DFT results

Within LAK on r2SCAN geometries, a Ga atom (bonded to 4 O; to 5 O without the defect; 2.45 Å from the defect) at an O vacancy (charge 0; the missing O was bonded to 2 Ga and 2 Zn; nearest metals Ga at 1.5 Å, Zn at 1.8 Å, Zn at 1.9 Å, Ga at 2.4 Å and Zn at 3.5 Å) in melt-quenched amorphous InGaZnO4 (quench rate 3 K/ps) (remark: such values missed their lab check; a learned potential made the glass) is found to have a nuclear quadrupole coupling constant C_Q of ⁷¹Ga of -11.9 MHz.